With DFT-r2SCAN, we obtain for Fe2CrGe (iron chromium germanide) (space group #216) a mean Bader basin volume V_Bader of Fe of 11.8 Å3, a mean Bader basin volume V_Bader of Cr of 10.8 Å3 and a mean Bader basin volume V_Bader of Ge of 15.6 Å3.
With DFT-HSE06, we obtain for MgS (magnesium sulfide) (space group #160) a calculated smallest direct gap of 4.52 eV and a calculated band gap in the presence of spin-orbit coupling of 4.50 eV.